We ran r2SCAN+SOC on a Zn-for-In substitution (Zn$_{\mathrm{In}}$) in Ca$_{5}$In$_{2}$ in C2/c (on 1 of 8 sublattice sites) and found that its electronic DOS in a window of about ±0.4 eV centered on the Fermi energy is 0.619 states/eV per atom.
We ran LDA on the (110) facet of CoNiCu in P4mm (6.9 Å slab) (remark: doubtful: it includes the strain energy of another functional's geometry) and found that its surface formation energy is 2.66 J m-2.
When the (100) facet of Mg$_{3}$Y$_{2}$Co$_{2}$ in Cmmm (9.3 Å slab) is calculated with GGA-PBEsol, the surface formation energy is 1.24 J m-2.
When In$_{3}$AlSb$_{3}$As in Pm is calculated with GGA-PBEsol, the average volume per atom is 31.6 Å³ per atom.
When the (0001) facet of HfPd$_{3}$ in R-3m (4.6 Å slab) is calculated with HSE06, the vacuum work function is 4.76 eV.
We ran PET-OMAD-S (machine-learned potential) on BaAuPb$_{6}$ in P4/mmm and found that its average volume per atom is 32.5 Å³ per atom.
We ran GGA-PBEsol on the (11-20) facet of NiTe in R3m (20.7 Å slab) and found that its electronic DOS in a window of about ±0.2 eV centered on the Fermi energy is 0.565 states/eV per atom.
We ran GGA-PBEsol on the (11-20) facet of Bi$_{2}$SbTe in R-3m (9.2 Å slab) and found that its vacuum work function is 4.22 eV.
We ran BEEF-vdW on the (001) facet of HfNbSn in I4/mmm (22.7 Å slab) and found that its calculated band gap is 0.00 eV.
When the (10-10) facet of RbTlI$_{2}$ in R-3m (5.8 Å slab) is calculated with GGA-PBEsol (remark: doubtful: a label or description may not fit the structure that was computed), the ionization energy is 5.32 eV.
We ran r2SCAN+SOC on the (10-10) surface of Ca3PdAl3Ge2 in P-62m (12.0 Å film) and found that its vacuum work function is 2.97 eV.
When a (10-10) thin film of Mg$_{6}$MnGa$_{2}$ (~14 Å thick, indexed on the ordered crystal's axes) is calculated with GGA-PBEsol (remark: not the ground state), the magnetic moment per atom is 0.36 μ_B/atom.